Computed values

DFT-r2SCAN run on NaSc5Ir4Ag2 (I4/mmm) finished: formation energy = -0.8 eV atom⁻¹
DFT-r2SCAN run on monoclinic WTiHf₂C₄ (P2/m, monoclinic) finished: formation energy = -0.8 eV atom⁻¹
r2SCAN+rVV10 run on monoclinic AgLa₂KTe₄ (P2₁/c, monoclinic) finished: formation energy = -1.5 eV atom⁻¹
DFT-r2SCAN run on cuprite Cu₂O finished: formation energy = -0.5 eV atom⁻¹ [measured: formation enthalpy -168.6 kJ/mol (cubic)]
r2SCAN+D4 run on orthorhombic AgTe₅ (Cmcm, orthorhombic) finished: formation energy = 0.0 eV atom⁻¹
DFT-r2SCAN run on rhombohedral TaCsF₆ (R3̄, rhombohedral) finished: formation energy = -3.5 eV atom⁻¹
DFT-r2SCAN run on rhombohedral Mo₃Sc₂O₁₂ (R3̄c, rhombohedral) finished: formation energy = -2.7 eV atom⁻¹
DFT-r2SCAN run on triclinic N₃H₁₂NaSn₄F₁₂ (P1, triclinic) finished: formation energy = -1.6 eV atom⁻¹
DFT-r2SCAN run on tetragonal GaLiBr₄ (I4̄, tetragonal) finished: formation energy = -1.2 eV atom⁻¹
r2SCANh run on tetragonal Hg₇Cu₁₆RaGe₈S₃₂ (P4̄2m, tetragonal) finished: formation energy = -0.5 eV atom⁻¹
DFT (LDA) run on YThBeAl2Si3 (P3m1) finished: formation energy = -0.5 eV atom⁻¹
r2SCAN+rVV10 run on monoclinic VTi₂GaO₈ (Pc, monoclinic) finished: formation energy = -2.9 eV atom⁻¹
DFT-r2SCAN run on tetragonal V₂PbCaO₈ (I4̄m2, tetragonal) finished: formation energy = -2.3 eV atom⁻¹
DFT-r2SCAN run on tetragonal Ga₂AuTe₅ (I4/m, tetragonal) finished: formation energy = -0.2 eV atom⁻¹
r2SCAN+rVV10 run on monoclinic Bi₂Po (P2₁/m, monoclinic) finished: formation energy = 0.0 eV atom⁻¹
HSEsol run on CaBi2O6 (P-31m) finished: formation energy = -1.4 eV atom⁻¹
HSE06+D3 run on Pb4Sb5AsO18Br2 (P3) finished: formation energy = -1.3 eV atom⁻¹
DFT-r2SCAN run on Ga3AlO6 (P21/m) finished: formation energy = -2.4 eV atom⁻¹
DFT-r2SCAN run on Ta4CN3 (P-6m2) finished: formation energy = -1.1 eV atom⁻¹
DFT-r2SCAN run on Ba3PdGe2 (Cmcm) finished: formation energy = -0.7 eV atom⁻¹
r2SCAN+U+rVV10 run on monoclinic Ga₃CuO₅ (C2/m, monoclinic) finished: formation energy = -1.9 eV atom⁻¹
DFT-r2SCAN run on Pt3In2 (P63/mmc) finished: formation energy = -0.6 eV atom⁻¹
DFT-r2SCAN run on Nd2MgGeO6 (P21/c) finished: formation energy = -3.1 eV atom⁻¹
r2SCANh run on monoclinic WV₇Ta₇HfO₄₀ (Cm, monoclinic) finished: formation energy = -2.8 eV atom⁻¹
DFT-r2SCAN run on wurtzite MnO (P6₃mc, hexagonal) finished: formation energy = -1.9 eV atom⁻¹ [measured: MnO (manganosite, Fm-3m): formation enthalpy -385.22 kJ/mol (298 K, calorimetry)]
r2SCAN+U run on RbBaBiF6 (Cc) finished: formation energy = -3.2 eV atom⁻¹
DFT-r2SCAN run on RbBaAu3 (Cmcm) finished: formation energy = -0.6 eV atom⁻¹
DFT-r2SCAN run on orthorhombic MoCuO₄ (Cmcm, orthorhombic) finished: formation energy = -1.6 eV atom⁻¹ [measured: MoCuO4 (P-1): formation enthalpy -226.6 kcal/mol, or -1.638 eV/atom]
DFT-r2SCAN run on orthorhombic GaNbSi (Fdd2, orthorhombic) finished: formation energy = -0.4 eV atom⁻¹
r2SCAN+rVV10 run on orthorhombic TaSrO₂N (Cmcm, orthorhombic) finished: formation energy = -2.7 eV atom⁻¹
r2SCAN+rVV10 run on 2H-WS₂ finished: formation energy = -0.9 eV atom⁻¹ [measured: formation enthalpy -259.4 kJ/mol (hexagonal, 298 K)]
r2SCAN+rVV10 run on rhombohedral PdNb₂S₄ (R3̄m, rhombohedral) finished: formation energy = -1.1 eV atom⁻¹